DFT results

WC (tungsten carbide) (P-6m2), free-standing 3.03 nm thick (10-10) film, asymmetric slab of 24 atomic layers, C-terminated top surface, T = 300 K, transport along [0001], projected onto atomic spheres by r²SCAN (remark: magnetic here, unlike the bulk, perhaps spuriously; functionals differ widely on its moments; another spin state competes) -> fraction of the ballistic conductance carried by layer 19 from the top (C) 0.5 %, fraction of the ballistic conductance carried by layer 20 from the top (W) 4.0 %, fraction of the ballistic conductance carried by layer 21 from the top (C) 1.0 %, fraction of the ballistic conductance carried by layer 22 from the top (W) 6.8 %, fraction of the ballistic conductance carried by layer 23 from the top (C) 2.3 %, fraction of the ballistic conductance carried by layer 24 from the top (W) 33.2 %
Ir(111), with a quarter layer of O in fcc hollows (2×2), Cl atom (bonded to Si, and to Ir of the surface) of intact adsorbed SiMeCl3, coverage 0.98 per nm² by r2SCAN ΔSCF on r2SCAN+rVV10 geometries (remark: its lab check passed, but had no case like this; at best metastable, as a reacted form is lower) -> Cl 2p3/2 BE (vs. EF, one-point calibration to experiment) 199.55 eV
amorphous Al2O3 surface with an F coverage of 7.2 nm⁻², ligand transfer F* + Zn(C2H5)2 → C2H5* + ZnF(C2H5), which hands C2H5 to a top Al atom (originally bonded to 2 O and 2 F), 1.11 nm² surface cell by r2SCAN+rVV10 (remark: this method missed its lab check on barriers; a more strongly bound state lies off this path; one patch of a glass that a learned potential made; the surface is metastable, as it has a lower form) -> maximum energy climb along the path through desorption, from any state to a later one 1.49 eV
a shorted capacitor of polar (Pca21) Hf0.5Zr0.5O2 (001) between RuAl(110) electrodes, 8 cation planes thick, ordered alloy, CsCl-type RuAl strained to fit the film, abrupt single-domain model, polarization counted from cubic fluorite, with 1 O removed for each outermost cation at its top interface, at the top electrode by TASK on r2SCAN+rVV10 geometries (remark: the same calculation in r2SCAN+rVV10 missed its lab check; includes any change in the interface's bonding) -> Φn(P away from electrode) − Φn(P toward electrode) 1.38 eV